First-principles data

With RPBE on rescaled r2SCAN geometries, we obtain for a free-standing 0.77 nm thick (100) film of NiSi (space group Pnma) (12 atomic layers, both faces Si-terminated and cut 0.87 Å above the next Ni layer, with 5.4 F atoms/nm² adsorbed in an ordered layer on the top face, 300 K, current along [001]) (remark: not checked against measurements) a ballistic conductance per width of 4.33 G₀/nm, a ballistic conductance per cross-sectional area of 0.430 ×10¹⁵ S/m², a ratio to the bulk's ballistic conductance per area of 0.878, a ratio to the bulk's conductivity (at the same constant relaxation time) of 0.399 and a ratio to the clean film's ballistic conductance (along the same crystal direction) of 1.12. Calculations on a freestanding (0001) thin film (t = 0.72 nm) of tantalum(III) nitride (space group P-6m2, no. 187) (5 atomic planes, Ta termination on each side, ordered N adsorption on the top surface at 6.7 atoms nm⁻², [11-20] transport at 300 K) with PBEsol + non-self-consistent spin-orbit coupling on rescaled r2SCAN geometries (remark: not checked against measurements) yield a ballistic conductance per width (Fermi level shifted by -0.2 eV) of 8.13 G₀/nm, a ballistic conductance per width (Fermi level shifted by -0.1 eV) of 7.83 G₀/nm, a ballistic conductance per width (Fermi level shifted by +0.1 eV) of 6.93 G₀/nm and a ballistic conductance per width (Fermi level shifted by +0.2 eV) of 6.81 G₀/nm. With PBEsol, we obtain for a freestanding (10-10) thin film (t = 0.64 nm) of cobalt metal (space group P63/mmc, no. 194) (6 atomic layers thick, both Co surface layers 0.71 Å above the subsurface layer as cut, current in the [1-210] direction at 300 K) (remark: not checked against measurements) a ballistic conductance per width of 10.2 G₀/nm, a ballistic conductance per cross-sectional area of 1.24 ×10¹⁵ S/m², a ratio to the bulk's ballistic conductance per area of 1.11, a ratio to the bulk's conductivity (at the same constant relaxation time) of 1.23 and a share of the ballistic conductance in the majority spin channel of 45 %. With PBEsol on rescaled r2SCAN geometries, we obtain for a freestanding (110) thin film (t = 4.02 nm) of AlIr (space group Pm-3m, no. 221) (thickness 19 ML, temperature 300 K, current direction [001]) (remark: not checked against measurements) a ballistic conductance per width of 21.0 G₀/nm, a ballistic conductance per cross-sectional area of 0.405 ×10¹⁵ S/m², a ratio to the bulk's ballistic conductance per area of 1.18 and a ratio to the bulk's conductivity (at the same constant relaxation time) of 0.936.